Simulation summary

## TaRuAs in F-43m
PET-OMat-S (machine-learned potential) results
shear modulus (VRH average): 46.61 GPa
aggregate Young's modulus Y (VRH): 128.7 GPa
stiffness matrix element C11: 223.6 GPa
stiffness matrix element C12: 156.8 GPa
stiffness matrix element C44: 58.24 GPa
Poisson's ratio νH in the Hill approximation: 0.380

## CsAgAu2Se2 in C2/m
DFT-PBEsol results
remark: doubtful
me*: 0.40 m_e

## AlRh2NiC in P4/mmm
SCAN+rVV10 results
density of states N(E) averaged over approximately EF ± 0.2 eV: 0.583 states/eV per atom

## Mg3ZnSe4 in R-3m
DFT (LDA) results
me*: 0.24 m_e

## TiNbZn6 in P4/mmm
DFT-PBEsol results
lowest ω_opt(Γ) (< 0 if imaginary): 111.6 cm-1
phonon-limited basal-plane resistivity at 300 K: 21.67 micro-ohm cm
phonon contribution to the c-axis resistivity at 300 K: 26.67 micro-ohm cm
electron-phonon coupling constant λ: 0.260
electronic mean free path ℓ at 300 K: 6.857 nm

## MoTeS4 in P2/m
r2SCAN+rVV10 results
remark: doubtful: the cell and its end members may not have kept one structure
ΔH_mix relative to TeS2 (R-3m) and MoS2 (R-3m): 27.60 meV/atom

## LuIn2Te2S2 in Cm
DFT (r2SCAN) results
density of states N(E) averaged over approximately EF ± 0.2 eV: 0.303 states/eV per atom

## Pb5SnS5Se in P3m1, +1.2% biaxial strain in the (0001) plane
DFT (r2SCAN) results
strain energy Es: 1.890 meV/atom
average in-plane stress (σxx + σyy)/2 (tensile > 0): 0.947 GPa

## HfTeH2 in R-3m
rVV10 results
formation energy from the elements: -0.50 eV atom⁻¹

## Mg2Cd2S3Te in Cmmm
DFT (r2SCAN) results
formation energy from the elements: -0.99 eV atom⁻¹

## CsBrF2 in R-3m, +1.5% (0001) biaxial strain
DFT (r2SCAN) results
lowest ω_opt(Γ) (< 0 if imaginary): 65.49 cm-1
ε∞ (isotropic average): 2.556
n_avg (long-wavelength limit, mean over directions): 1.599
ne − no: 0.228

## CsPtH2 in Cmcm
hybrid DFT (HSE06) results
cell volume per atom: 23.1 Å³/atom